Calculated properties

surface reaction NbCl<sub>5</sub>* → NbCl<sub>4</sub>* + Cl* over Si-terminated NbSi<sub>2</sub>(10-12) with a preadsorbed Cl density of 7.8 per nm², surface cell area 1.53 nm²; harmonic transition-state theory on optB88-vdW//rev-vdW-DF2 (remark: the same calculation in rev-vdW-DF2 missed its lab check on clean surfaces' barriers; the surface itself rearranges; the layer has a lower arrangement that the search missed; the saddle has no imaginary mode on a rigid slab; the layer rearranges into a higher form than its reference, and a lower one may exist; may be too fast, as any rise to the separated fragments isn't counted); log₁₀ of the forward rate constant k<sub>f</sub> (s⁻¹) at 200 °C: -17.8; log₁₀ of the forward rate constant k<sub>f</sub> (s⁻¹) at 300 °C: -12.9; log₁₀ of the forward rate constant k<sub>f</sub> (s⁻¹) at 400 °C: -9.6
α-cristobalite SiO<sub>2</sub> (101) slab, NH<sub>2</sub> coverage 4.9 nm⁻², etch step (*O)3Si(NH2) + H2O(g) → (*O)2Si(NH2)(OH) + *OH (H2O breaking the Si-O back bond), 1.63 nm² surface cell; r²SCAN+rVV10 (remark: the surface is metastable, as it has a lower form); Si-O distance at the transition state (a bond that the reaction forms): 1.81 Å; O-H distance at the transition state (a bond that the reaction forms): 1.19 Å; scissile O–H bond length in the transition structure: 1.22 Å; scissile Si–O bond length in the transition structure: 2.00 Å; transition-state imaginary frequency ν‡ (lower limit): 823 cm⁻¹
Ni_Si substitutional defect at the coincidence-site interface of tetragonal-phase WSi<sub>2</sub>(110) and Ti-terminated TiN(111), 0.71 nm² of interface per solute atom, surface cell ratio 4:9, relative rotation 0.2°, residual TiN strain 1.2% / 0.4%; r2SCAN (remark: this method missed its lab check; an idealized interface, with no sites tried inside the TiN; the conductor would break within itself first); Rice-Wang change in cleavage work per impurity atom (negative when embrittling), impurity left on the WSi<sub>2</sub> side of the cleaved interface: -0.67 eV; ΔW<sub>sep</sub>/A, solute on the WSi<sub>2</sub> fracture surface: -0.15 J/m^2
substrate-free ZrO<sub>2</sub> film 6 cation layers thick, cut parallel to the (-111) plane of the monoclinic P21/c crystal, 2 H<sub>2</sub>O adsorbed per face, 2 Al for Zr and 1 O vacancy per 44 Å² cell, dopants in the middle layers; LDA on r²SCAN+rVV10 geometries (remark: not checked against measurements; sensitive to the arrangement of H); vacuum-level step change abs(ΔE<sub>vac</sub>(doped) − ΔE<sub>vac</sub>(undoped)): 0.00 eV
abstraction reaction Hf(CH<sub>3</sub>O)<sub>4</sub> + Br → Hf(CH<sub>3</sub>O)<sub>3</sub>(HCHO) + HBr in the gas phase; collision-limit rate theory on PBE0-D3(BJ)//ωB97X-D3(BJ) (remark: not checked against measurements; no saddle was found, and the real rate may be far lower); common logarithm of an upper bound on the second-order rate coefficient in cm³ molecule⁻¹ s⁻¹ at 100 °C in the infinite-pressure limit: -9.7; common logarithm of an upper bound on the second-order rate coefficient in cm³ molecule⁻¹ s⁻¹ at 200 °C in the infinite-pressure limit: -9.5; common logarithm of an upper bound on the second-order rate coefficient in cm³ molecule⁻¹ s⁻¹ at 300 °C in the infinite-pressure limit: -9.5; common logarithm of an upper bound on the second-order rate coefficient in cm³ molecule⁻¹ s⁻¹ at 400 °C in the infinite-pressure limit: -9.4
a-C:H with a hydrogen content of 36 at.% (simulation cell C<sub>96</sub>H<sub>54</sub>), reaction C=C + NH3 → C(NH2)-CH of one molecule with one C=C bond, at one 1.36 Å bond picked for a low transition state, with the attacked C bonded to 3 C, and the double bond's other C to 3 C at angles of 117° and 124° to the bond, in the product; r²SCAN+rVV10 (remark: the glass is a bond-switching model); distance from the attacked C to the double bond's other C: 1.57 Å; C–N distance (attacked atom to the molecule's N): 1.47 Å; distance d(N–H) between the molecule's N and the H being transferred: 2.19 Å; distance from the double bond's other C to the transferred H: 1.10 Å
InAlP2 (P-4m2) with Cd on 6.25% of the In sites (6.8×10²⁰ cm⁻³), ordered alloy, periodic array of neutral dopants, at the undoped r2SCAN lattice, no spin-orbit coupling; HSE06 on r²SCAN geometries (remark: not checked against measurements); ratio of doped to pristine band group velocity at the Fermi level, with supercell folding corrected for: 1; spectral weight retained by the unfolded band at E<sub>F</sub>: 85 %; Cd-projected weight of the band at E<sub>F</sub>: 4.3 %; fraction of the band on the replaced host atom prior to doping, at the Fermi surface: 1.1 %
In<sub>2</sub>O<sub>3</sub> (amorphous), O atom (bonded to 3 In; 3.37 Å from the defect) at an O vacancy (charge 0; the missing O was bonded to 4 In; nearest metals In at 2.0 Å, In at 2.1 Å, In at 2.3 Å, In at 2.8 Å and In at 3.4 Å); r2SCAN (remark: not checked against measurements; a learned potential made the glass; the structure isn't a minimum in HSE06; it may ionize in a larger cell; with the core hole its sign may differ); initial-state contribution to the O 1s binding energy shift from the average over O atoms in the defect-free film: 0.01 eV; initial-state O 1s core-level binding energy shift relative to the same atom in the defect-free structure: 0.13 eV
substitutional F on the O site in amorphous In-Ga-O (In:Ga = 2:1), averaged over sites; HSE06 (relaxed in HSE06) + transition-state theory with r²SCAN prefactors (remark: a learned potential made the glass; not checked against measurements; a lower hop is often missed; one hop doesn't show how mobile it is); log10 Γ for the lowest-barrier hop of F to another site, Γ in s⁻¹, q = +1, 100 °C: -5.8; log10 Γ for the lowest-barrier hop of F to another site, Γ in s⁻¹, q = +1, 250 °C: -0.3; log10 Γ for the lowest-barrier hop of F to another site, Γ in s⁻¹, q = +1, 400 °C: 2.7
6L WSe<sub>2</sub> stack with AbA BcB CaC BcB AbA BcB stacking, atomic planes listed from the bottom, A/B/C for anions and a/b/c for cations; r²SCAN+rVV10 (remark: not checked against measurements); difference in mean electrostatic potential at the atomic sites (layer 2 minus layer 1, counted from the bottom): -41.3 mV; number of electrons transferred per unit area from layer 1 to layer 2 above it: 1.38 ×10¹² cm⁻²; difference in mean electrostatic potential at the atomic sites (layer 3 minus layer 2, counted from the bottom): -47.9 mV; number of electrons transferred per unit area from layer 2 to layer 3 above it: 1.47 ×10¹² cm⁻²; difference in mean electrostatic potential at the atomic sites (layer 4 minus layer 3, counted from the bottom): 47.9 mV; number of electrons transferred per unit area from layer 3 to layer 4 above it: -1.47 ×10¹² cm⁻²
monoclinic ZrO2(010) between TiN(001) electrodes with 5.5 more O per nm², Zr atom (bonded to 6 O at 2.03 to 2.31 Å and 1 F at 2.14 Å; bonded to the added F; 3.3 Å into the monoclinic ZrO2(010) from the electrode's outer plane) at F on O's site (2.0 Å into the monoclinic ZrO2(010) from the electrode's outer plane) in a stack; PBEsol ΔSCF on r²SCAN geometries (remark: atoms' shifts narrowly missed their lab check; one small model of the interface; a final state screened by an electron from the metal, up to 1 eV under the poorly screened one; the shift's zero is unsure by a few tenths of an eV); Zr 3d CLS vs. the average BE 3–5.5 Å from the metal in defect-free m-ZrO<sub>2</sub>(010): 0.17 eV; Zr 3d ΔBE, initial-state part (ref. mean line 3–5.5 Å from the metal in defect-free m-ZrO<sub>2</sub>(010)): 0.44 eV; screening part of the Zr 3d XPS chemical shift, measured from the mean line position 3–5.5 Å away from the metal in (010)-oriented monoclinic ZrO<sub>2</sub> with the defect absent: -0.27 eV
indium zinc oxide (amorphous, 1 In per 2 Zn), In atom (bonded to 6 O; 3.44 Å from the defect) at an O vacancy (charge +2; the missing O was bonded to 2 In and 2 Zn; nearest metals Zn at 1.7 Å, In at 2.2 Å, In at 2.3 Å, Zn at 2.9 Å and Zn at 3.2 Å); LAK on r²SCAN geometries (remark: such values missed their lab check, which had only other elements; a learned potential made the glass); ¹¹⁵In C_Q: -152 MHz
pristine MgO(100), surface Mg atom (bonded to 5 O, and to Cl of the adsorbate; 0.1 Å above the adsorbate-free surface's top heavy atom; one of 2 alike) beside the adsorbed product of the step Si2Cl6 → SiCl3* + SiCl3* (SiCl3 = trichlorosilyl), at a coverage of 0.71/nm²; r²SCAN on r²SCAN+rVV10 geometries (remark: the product may have lower forms); Bader charge on Mg in the ground state: 1.68 e; final-state partial charge on Mg from Bader analysis, including the charge of the core hole: 2.27 e
indium zinc oxide (amorphous, 1 In per 3 Zn), H atom (neighbours Zn at 1.62 Å (which has 3 O), Zn at 1.66 Å (3 O); nearest O at 2.45 and 2.49 Å) at an O vacancy with one H 3.0 Å away (charge -1; as H on metal; the missing O was bonded to 1 In and 3 Zn; the metals nearest to the vacant site are Zn at 1.4 Å, Zn at 1.5 Å, In at 2.1 Å, Zn at 2.5 Å and Zn at 3.2 Å); HSE06 on r²SCAN geometries (remark: such values missed their lab check, which had only other elements; a learned potential made the glass; it may ionize in a larger cell; metals trap two of the electrons, and in HSE06 such forms are almost never as stable as charge +1; the sign means little, as η is near 1); ²H C_Q: 0.055 MHz; quadrupolar asymmetry parameter η<sub>Q</sub>: 0.96
regular As-As bond near the Al<sub>2</sub>O<sub>3</sub>/As-terminated In<sub>0.5</sub>Ga<sub>0.5</sub>As(001) interface, 1.2 Å into the In0.5Ga0.5As from interface 1, the upper As-terminated (001) face of In0.5Ga0.5As against Al2O3, total charge 0, reaction: among the atoms of As-As + HCl, a step that breaks As-As and As-H and forms As-As and As-H; HISS (remark: one path at one site in one model; a more direct path may be much lower; not checked against measurements); saddle-point energy relative to the neutral site and HCl at infinite separation: 1.05 eV
TiSi<sub>2</sub>(131) (C54 structure) with mixed Si/Ti termination and subsurface interstitial N, axes a < b < c, the most weakly bound atom of an adsorbed layer of 5.4 N atoms/nm² (4 per cell), with the others left on the surface, most stable site up to 2.15 Å deep; RPBE on rescaled rev-vdW-DF2 geometries (remark: the same calculation in rev-vdW-DF2 missed its lab check on pure metals; metastable, as a structure with a displaced host atom lies lower); relative energy (on-surface nitrogen taken as zero): 1.15 eV
elementary step C<sub>2</sub>H<sub>4</sub>* → CH<sub>2</sub>CH* + H* on the Al/Cu-terminated θ-CuAl<sub>2</sub>(101) surface; RPBE//rev-vdW-DF2 (remark: not checked against measurements); Δ<sub>r</sub>E for separately adsorbed species: -0.04 eV
α-Al<sub>2</sub>O<sub>3</sub>(0001), hydroxylated, 15.3 bridging OH groups/nm², reaction (O)2AlMe* + H2O → (O)2Al(OH)* + CH4 (co-reactant's ligand exchange; following O-H* + AlMe3 → O-AlMe2* + CH4 and then O-H* + O-AlMe2* → (O)2AlMe* + CH4; the grafted Al is bonded to two O and one OH of the surface), 1.37 nm² surface cell; r²SCAN+rVV10; ZPE correction to the activation barrier, relative to the adsorbed state: -0.10 eV; ΔE<sub>ZPE</sub> of the TS with respect to the separated reactants: 0.01 eV; ZPE correction to the adsorption energy of the unreacted adsorbed state: 0.10 eV; zero-point energy correction to the reaction energy from the separated reactants to the separated products: 0.04 eV
2H-AlN, (S<sub>N</sub> + Zr<sub>Al</sub>) complex, charge 0, spin 1, about C3v symmetry, nucleus: Al with 4 N at 1.83 to 1.91 Å, 3.2 Å from the atom with the most spin, mean of 6 alike; PBEsol on HSE06 geometries; spin density integrated over the atom's Voronoi cell: 0.025 electrons
non-crystalline In–Ga–Zn oxide with [In]:[Ga]:[Zn] = 2:3:1, O atom (bonded to 1 In, 1 Ga and 2 Zn at 1.89 to 2.38 Å), pristine, quenched model 5; HSE06 on r²SCAN geometries (remark: such values missed their lab check; a learned potential made the glass); electric quadrupole coupling constant C_Q of the O-17 nucleus: 2.65 MHz
non-crystalline In–Ga–Zn oxide with [In]:[Ga]:[Zn] = 2:1:2, H atom (neighbours Zn at 1.64 Å (which has 3 O), Ga at 1.66 Å (4 O), In at 2.23 Å (4 O); nearest O at 2.33 and 2.48 Å) at an O vacancy with one H 3.6 Å away (charge 0; as H on metal; the missing O was bonded to 1 In, 1 Ga and 1 Zn; the metals nearest to the vacant site are In at 1.9 Å, In at 2.0 Å, In at 2.1 Å, In at 3.3 Å and In at 3.8 Å); LAK on r²SCAN geometries (remark: a learned potential made the glass; this form is never the stable one in HSE06); site-projected s spin magnetisation (PAW sphere): 0.004 electrons
amorphous HfO<sub>2</sub> film with Ti<sub>3</sub>AlC(001) top and bottom electrodes, Ti atom (bonded to 1 H at 1.97 Å, 1 C at 2.16 Å, 1 O at 2.29 Å and 3 Al at 2.64 to 3.20 Å; bonded to the added H; in the electrode's outer plane) at interstitial H (0.9 Å outside the electrode's outer plane) in a stack; PBEsol ΔSCF on r²SCAN geometries (remark: atoms' shifts narrowly missed their lab check; one small model of the interface; the stack's own moments are left out); ΔBE (Ti 2p, same atom, with defect minus without): 0.13 eV; initial-state contribution to the Ti 2p core-level shift relative to the same atom without the defect: 0.10 eV; contribution of final-state screening to the titanium 2p XPS shift compared with the same atom without the defect: 0.03 eV
β-Si<sub>3</sub>N<sub>4</sub>(0001) surface with 6.0 NH<sub>2</sub>/nm² and 6.0 NH/nm², reaction N-WCl4* + N2H4 → N-WCl3(NHNH2)* + HCl (co-reactant's ligand exchange; following N-H* + WCl5 → N-WCl4* + HCl; the grafted W is bonded to one N of the surface; one surface proton has also moved), 1.50 nm² surface cell; transition-state theory on r²SCAN+rVV10 (remark: this method missed its lab check on barriers; a lower path may exist; the products lie above the transition state); log10(rate/s⁻¹) per free site from the gas at 1 Torr, 200 °C: 1.3; log10(rate/s⁻¹) per free site from the gas at 1 Torr, 300 °C: 1.4; log10(rate/s⁻¹) per free site from the gas at 1 Torr, 400 °C: 1.6; log10 k<sub>ads</sub>→TS (k in s⁻¹) at 100 °C: -1.1; log10 k<sub>ads</sub>→TS (k in s⁻¹) at 200 °C: 2.0; log10 k<sub>ads</sub>→TS (k in s⁻¹) at 300 °C: 4.0
Zn4SeS3 in P-43m, Zr on Zn's site, an ordered alloy; HSE06 (remark: less sure for a partly filled d or f shell; the host's gap may be too narrow); (2+/+) thermodynamic transition level above the valence band edge: 1.57 eV; (2+/+) thermodynamic transition level below the conduction band edge: 1.46 eV; (+/0) thermodynamic transition level above the valence band edge: 2.58 eV; donor ionization energy (+/0): 0.45 eV